Computed values

According to r2SCAN, the (1 1 0) Hf2N3Ti surface (space group I4/mmm) has a surface energy per unit area of 1.60 J/m².

At the HSEsol level, lanthanum orthotantalate (space group Pbca) shows a theoretical minimum direct band gap of 4.05 eV, a theoretical SOC-corrected band gap of 4.04 eV, a theoretical density of 7.86 g/cm³ and an E_hull (compound itself excluded from the hull) of 20 meV per atom.

At the r2SCAN+U level, the point defect v_V⁰ in alpha-sodium vanadium trioxide (in the vanadium-rich limit) shows a formation energy of 10.57 eV.

At the r2SCAN level, the (001) surface of Cu8Sn3GeS12 (space group P1) shows a surface energy per unit area of 0.33 J/m².